Compound & Symmetry & System & Functional & Remark & Result \\
\hline
reaction RhCp(CO)2* + H* → Rh(CO)2* + CpH* on Rh(111) & - & - & harmonic transition-state theory on optB88-vdW//rev-vdW-DF2 & the same calculation in rev-vdW-DF2 missed its lab check on barriers; a ligand is bound by another atom than usual; the path may rise further; only an estimate, as no saddle converged & log10(k$_{rev}$/s⁻¹) at 300 °C, per site at unit coverages 9.7 \\
a 3-atom Sb cluster on Ru(0001), with a full layer of H in fcc hollows & - & unreacted with the surface & RPBE & the same calculation in r2SCAN+rVV10 missed its lab check & heaped or upright form energy, taken relative to the flat-lying form 1.55 eV \\
cyclo[C(CH)CCHCHCH](ads) → cyclo[C(CH)CCCHCH](ads) + H(ads) over Al-terminated Ni$_2$Al$_3$ (10$\bar{1}$1) & - & - & harmonic transition-state theory on rev-vdW-DF2 & this method missed its lab check on barriers & lg(k$_{fwd}$/s⁻¹) at 200 °C 1.0; lg(k$_{fwd}$/s⁻¹) at 300 °C 3.1; lg(k$_{fwd}$/s⁻¹) at 400 °C 4.6; log10(k$_{rev}$/s⁻¹) at 300 °C, per site at unit coverages 2.3 \\
subsurface P interstitial in Ir(100) & - & P in its lowest-energy position at depths up to 2.15 Å, 1.7 atoms nm⁻² & BEEF-vdW on rescaled rev-vdW-DF2 geometries & the same calculation in rev-vdW-DF2 missed its lab check on pure metals; the real surface reconstructs, unlike this one; a host atom moved far off its site; reference state: not fully relaxed & energy with respect to surface-adsorbed P 2.83 eV \\
4H-SiC & P6$_3$mc, #186 & vanadium dopant on a Si site complexed with C on the Si site, 4H polytype, charge 0, spin 1/2, on the quasi-cubic site of Si and the quasi-cubic site of Si, about C1 symmetry, nucleus: Si with 4 C at 1.87 to 1.89 Å, 3.06 Å from the atom with the most spin & r2SCAN on HSE06 geometries & the isotropic part lacks core polarization & isotropic ²⁹Si hyperfine parameter A$_{iso}$ -42.4 MHz; anisotropic HF interaction constant b for ²⁹Si (defined by A∥ = a + 2b) -2.11 MHz \\
amorphous In-Ga-Zn oxide (In:Ga:Zn = 4:1:1) & - & O atom (bonded to 4 In; 2.90 Å from the defect) at an O vacancy holding one H (charge -1; as H on metal; the missing O was bonded to 4 In; nearest metals In at 1.6 Å, In at 2.0 Å, In at 2.3 Å, In at 2.7 Å and In at 3.8 Å) & r2SCAN & such values missed their lab check; a learned potential made the glass; it may ionize in a larger cell; metals trap two of the electrons, and in HSE06 such forms are almost never as stable as charge +1 & C_Q (e²qQ/h) of ¹⁷O -2.72 MHz; EFG asymmetry parameter η 0.13 \\
an As vacancy near the interface of Al2O3 on In0.5Ga0.5As(110) & - & 3.1 Å into the In0.5Ga0.5As from interface 1, the upper (110) face of In0.5Ga0.5As against Al2O3, at a site bonded to 2 Ga + 2 In & HSE06 & one site in one model & integrated spin density in charge state +2 1 μB; minimum Ga-In distance across the vacancy (q = +2) 2.79 Å; largest Hirshfeld atomic magnetic moment, on In, in charge state +2 0.23 μB \\
gaseous PH2(OtBu) & - & name: (tert-butoxy)phosphine & G0W0@ωB97X-D3(BJ)//ωB97X-D3(BJ) & - & IE of occupied level 13, numbered from the top with degenerate levels merged 18.3 eV \\
the gas-phase insertion Al(CH3)2Cl + SiHCl → Al(SiHCl2)(CH3)2 & - & - & PBE0-D3(BJ)//ωB97X-D3(BJ) & - & Δ$_r$H(298 K) -132.8 kJ mol⁻¹ \\
rutile SnO2 & P42/mnm & P on O's site, charge +3, P relaxed off the site, like an interstitial beside a vacancy, no free-carrier scattering, averaged over directions & PBEsol (partly with r2SCAN force constants) + T-matrix and Boltzmann transport & the same calculation in r2SCAN missed its lab check on dopants that give free carriers; the defect's scattering is probably a little low & defect density required to reduce the lattice thermal conductivity by 10% at room temperature 5.5e+18 per cm³; defect density required to reduce the lattice thermal conductivity by 50% at room temperature 7.3e+19 per cm³ \\
HfBr + H → Hf + HBr, all adsorbed, on Si-terminated HfSi(210) (axes b < c < a) & - & - & harmonic transition-state theory on rev-vdW-DF2 & this method missed its lab check on barriers; no saddle, and the path may rise further & log10 k$_{fwd}$ (s⁻¹ per site, unit coverages) at 200 °C -13.9; log10 k$_{fwd}$ (s⁻¹ per site, unit coverages) at 300 °C -8.9; log10 k$_{fwd}$ (s⁻¹ per site, unit coverages) at 400 °C -5.4; log10(k$_{rev}$/s⁻¹) at 300 °C, per site at unit coverages 11.8 \\
Zr adsorbed on free-standing single-layer 2H-MoSe$_2$ & - & - & r2SCAN+rVV10 & the same atoms are lower as another defect; not checked against measurements & binding energy of the free neutral atom to the sheet (positive if bound) 2.40 eV \\
bare Cu(111) slab & - & F atom (bonded to Ga, and to Cu of the surface; one of 2 alike) of intact adsorbed GaF3, surface coverage 1.14 nm⁻² & RPBE ΔSCF on r2SCAN+rVV10 geometries & its lab check passed, but had no case like this & BE(F 1s) relative to the Fermi edge with single-line experimental calibration 683.25 eV \\
monoclinic ZrO$_2$ & P2$_1$/c, #14 & Pd$_{Zr}$ center, charge +2, spin 1, about C1 symmetry, nucleus: Zr with 7 O at 2.03 to 2.33 Å, 2.33 Å from the atom with the most spin & PBEsol on HSE06 geometries & a lower, rearranged state exists & spin density integrated over the atom's Voronoi cell -0.018 electrons \\
InMe3 adsorbed on zinc-blende ZnS(110), with one H2S for each top Zn, a third of them split into SH and H & - & non-dissociative adsorption, θ = 0.82 nm⁻² & r2SCAN+rVV10 & - & shortest In-S bond length between adsorbate and surface 2.77 Å; largest change in In-C bond length on adsorption 0.042 Å \\
one H₂O added to a-In-Ga-O (In:Ga = 1:5), either as a molecule or as 2 OH & - & at a site beside a void where it rests at charge 0 as two hydroxyls, with O bonded to Ga at 1.97 Å, Ga at 2.12 Å, and O bonded to Ga at 1.93 Å, In at 2.17 Å, Fermi level at the conduction band minimum, against water vapour & r2SCAN & a learned potential made the glass; not checked against measurements, and a related check on crystals missed; without dispersion; one site in one model & formation energy of the defect in the 0 charge state -1.17 eV \\
BAs (F-43m) with O on 3.12% of the As sites (1.1×10²¹ cm⁻³) & - & periodic array of neutral dopants, at the undoped r2SCAN lattice, site symmetry mm2, no spin-orbit coupling & LAK on r2SCAN geometries & not checked against measurements; another form is close in energy, and other methods may prefer it & calculated Ē_IB,maj − E$_{VBM}$ of the lowest in-gap impurity band 0.31 eV; calculated bottom of the lowest majority-spin impurity band in the gap, above the valence band edge 0.16 eV; calculated majority-spin lowest impurity band in the gap, top above the valence band maximum 0.43 eV; electron occupancy of the lowest spin-up (majority) impurity band in the gap 100 %; fraction on O of the lowest majority-spin impurity band in the gap 6 %; oxygen-neighbour weight of the lowest majority-spin impurity band in the gap 46 % \\
the reaction MoH2Cp2* → MoHCp2* + H* on Mo(321) precovered with 1.8 (Cp) per nm² & - & 1.67 nm² cell & harmonic transition-state theory on optB88-vdW//rev-vdW-DF2 & the same calculation in rev-vdW-DF2 missed its lab check on clean surfaces' barriers; any barrier to entering the layer is left out; may be too fast, as any rise to the separated fragments isn't counted & log10 of the reactive sticking probability at 300 °C, assuming no blocking by the layer 0.0 \\
Pt(111)/wz-Al$_{0.67}$Sc$_{0.33}$N(0001)/Pt(111) heterostructure under short-circuit conditions & - & 8 cation planes thick, ordered alloy with zigzag chains of the rarer cation, fcc Pt strained to fit the film, abrupt single-domain model, polarized from bottom to top, with one added N atom in the layer of cation plane 2 from the bottom, one per 55 Å², neutral cell, planes counted from the interface that the polarization points away from & r2SCAN+rVV10 & not checked against measurements & cation ⟨q$_{Bader}$⟩ in cation layer 7 2.23 e; cation ⟨q$_{Bader}$⟩ in cation layer 8 2.19 e \\
C in place of Si close to the boundary between the SiO$_2$ film and the 4H-SiC(11$\bar{2}$0) substrate & - & site in the amorphous SiO$_2$ film, 2.1 Å off interface 2, CN = 4 (O) & HSE06 & one site in one model; this method missed its lab check & isotropic part of the 17O hyperfine tensor at the atom with the largest spin, charge state +1 -41.7 MHz \\
gas-phase silylation Ta((CH$_3$)$_3$CN)(N(CH$_3$)$_2$)3 + SiH$_2$Cl$_2$ → Ta((CH$_3$)$_3$CN)(N(CH$_3$)$_2$)2(SiHCl$_2$) + HN(CH$_3$)$_2$ & - & - & r2SCAN-D4//ωB97X-D3(BJ) & not checked against measurements & Δ$_r$H(298 K) 57.0 kJ mol⁻¹ \\
HfO2 & Pca21 & In on Hf's site, charge -2, spin 1/2, about C1 symmetry, nucleus: Hf with 7 O at 2.03 to 2.29 Å, 3.67 Å from the atom with the most spin & HSE06 & this charge is never the stable one; the electron may be partly the host's own; the isotropic part lacks core polarization & isotropic component of the ¹⁷⁷Hf hyperfine tensor 6.93 MHz; ¹⁷⁷Hf anisotropic hyperfine parameter b (A∥ = a + 2b) -0.32 MHz \\
amorphous mixed oxide of indium, gallium and zinc in the atomic proportions 1:1:4 & - & Zn atom (bonded to 3 O; to 4 O without the defect; 2.24 Å from the defect) at an O vacancy (charge 0; the missing O was bonded to 1 Ga and 2 Zn; nearest metals Ga at 1.5 Å, Zn at 1.7 Å, Zn at 2.2 Å, Zn at 3.1 Å and Zn at 3.2 Å) & r2SCAN & not checked against measurements; a learned potential made the glass; with the core hole its sign may differ & Zn 1s binding energy shift in the initial-state approximation, relative to the Zn mean in the pristine film 0.84 eV; initial-state ΔBE(Zn 1s) vs. the same atom without the defect 0.71 eV \\
monoclinic indium gallium zinc oxide (InGaZnO$_4$) & P2/m, #10 & nearest-neighbor W$_{In}$–Mg$_{Zn}$ pair, Ga and Zn ordered in rows, charge +2, spin 1/2, on the In site with 6 O at a mean 2.19 Å, about C1 symmetry, nucleus: Zn with 4 O at 1.96 to 2.06 Å, 3.57 Å from the atom with the most spin & HSE06 & sensitive to the k-mesh; the isotropic part lacks core polarization & ⁶⁷Zn A-tensor principal value closest to zero 3.94 MHz; principal component of A(⁶⁷Zn) with the second-largest absolute value 3.98 MHz; principal component of A(⁶⁷Zn) with the largest absolute value 4.80 MHz \\
single titanium adatom at a close-packed step of Pt(100) & - & - & transition-state theory on r2SCAN+rVV10 & this method missed its lab check on barriers; the adatom is metastable, as it's lower once it enters or rearranges the surface; the program warned about an electronic state & k$_{hop}$,down per path (T = 25 °C) 7.5e-15 s⁻¹; k$_{hop}$,down per path (T = 100 °C) 1.7e-09 s⁻¹; k$_{hop}$,down per path (T = 250 °C) 0.0023 s⁻¹; k$_{hop}$,down per path (T = 400 °C) 5.5 s⁻¹ \\
rutile-structured TiO$_2$ with Ti-site co-substitution of 2 Sc and 1 Mo per 16-f.u. supercell & - & lowest-energy ordering among those sampled, stress-free, SG Fmm2, parent rutile axes labelled so that a ≤ b & r2SCAN+rVV10 & this method missed its lab check; the rutile cell can't hold a distortion that may lower it; functionals give different space groups; the cell is polar, so this may be a frozen ferroelectric's response; undoped rutile TiO2 comes out much too soft & soft-mode frequency along the a axis 43 cm^-1; frequency of the soft mode polarized along b 43 cm^-1; soft-mode frequency along the c axis 49 cm^-1; a-axis soft-mode contribution normalized to the a-axis ionic dielectric constant 0.56; Δε$_{soft}$/ε$_{ion}$ along b 0.56; fractional soft-mode contribution to ε$_{ion}$ along c 0.61 \\
a-InZnO (In:Zn = 5:1) & - & O atom (bonded to 3 In and 1 Zn; 3.26 Å from the defect) at an O vacancy holding one H (charge +1; as H on metal; the missing O was bonded to 4 In; nearest metals In at 2.1 Å, In at 2.2 Å, In at 2.2 Å, In at 2.4 Å and In at 3.8 Å) & r2SCAN & such values missed their lab check; a learned potential made the glass; includes a lasting rearrangement of the glass & C_Q (e²qQ/h) of ¹⁷O -3.24 MHz; EFG asymmetry parameter η 0.58 \\
the gas-phase ligand exchange MoHF5 + SiH4 → MoH2F4 + SiH3F & - & - & PW6B95-D3(BJ)//ωB97X-D3(BJ) & not checked against measurements; a lower saddle may exist & enthalpy of the singlet transition state relative to the separated reactants at 298 K 51.2 kJ mol⁻¹ \\
β-Si$_3$N$_4$(0001) with 6.0 Si–H bonds and 6.0 NH groups per nm² & - & one impact of a neutral 25 eV Ar atom, incidence: normal, impact parameters: 0.10 Å (H, 0.6 Å above origin) and 0.53 Å (N, 0.2 Å below origin), slab temperature: 0 K, depth origin: topmost host atom, positive downward & r2SCAN molecular dynamics & one trajectory, not a mean & depth z of the projectile 42.2 fs into the simulation -0.38 Å; depth z of the projectile 63.5 fs into the simulation -0.02 Å; depth z of the projectile 101.6 fs into the simulation -0.78 Å; depth z of the projectile 130.4 fs into the simulation -1.86 Å; depth z of the projectile 143.7 fs into the simulation -2.41 Å; depth z of the projectile 170.3 fs into the simulation -3.55 Å \\
amorphous Ga$_2$O$_3$ & - & O atom (bonded to 3 Ga; 3.09 Å from the defect) at an O vacancy (charge 0; the missing O was bonded to 3 Ga; nearest metals Ga at 1.4 Å, Ga at 1.5 Å, Ga at 2.8 Å, Ga at 3.2 Å and Ga at 3.3 Å) & r2SCAN & not checked against measurements; a learned potential made the glass; with the core hole its sign may differ & O 1s binding energy shift in the initial-state approximation, relative to the O mean in the pristine film 0.26 eV; initial-state ΔBE(O 1s) vs. the same atom without the defect 0.18 eV \\
F-terminated Si(100)-(2×1) (one F per dimer atom) & - & etch step (*Si)2(*SiF)SiF + CF2(g) → (*Si)(*SiF)SiF-CF2-*Si (CF2 inserting into the Si-Si back bond), 1.18 nm² surface cell & r2SCAN+rVV10 & not checked against measurements & pre-reaction adsorption energy (negative = favorable) -0.33 eV; relative energy of the product (separated reactants = 0) -1.83 eV \\
sulfur-doped Si$_3$Ge (P-4m2) containing 7.5×10²⁰ cm⁻³ of substitutional S_Ge (6.25% of that sublattice) & - & neutral dopants arranged periodically in an ordered alloy, fixed undoped r2SCAN cell, without spin-orbit interaction & TASK on r2SCAN geometries & not checked against measurements; its carriers are neither clearly free nor bound & shift of the valence band maximum on doping, referenced to the host atomic cores -0.118 eV; fraction of spectral weight preserved at the valence band edge 95 %; S character at the top of the valence band 1.8 % \\